DFT results

When Cd3Mg2ZnSe5Te in Cm is calculated with DFT (PBEsol), the effective mass of electrons is 0.10 m_0. When trigonal AsGa6P5 in P31m is calculated with GLLB-SC, the effective mass of electrons is 0.18 m_0. We ran DFT (r2SCAN) on Lu4SnGe3O14 in R-3m and found that its effective mass of electrons is 0.32 m_0. When Ba2Sr3Au2O8 in Fmm2 is calculated with DFT (r2SCAN), the effective mass of electrons is 0.55 m_0. When Pb3TeO4I2 in Amm2 is calculated with hybrid DFT (HSE06), the effective mass of electrons is 0.40 m_0. When monoclinic Mo3S2Se2Te2 in Cm is calculated with rVV10 (remark: doubtful), the effective mass of electrons is 0.71 m_0. We ran AM05 on monoclinic ordered Cd0.5Hg1.5GeTe4 in C2 and found that its effective mass of electrons is 0.10 m_0. When orthorhombic CaS2Zn in Pmmn is calculated with r2SCAN+rVV10, the effective mass of electrons is 0.48 m_0.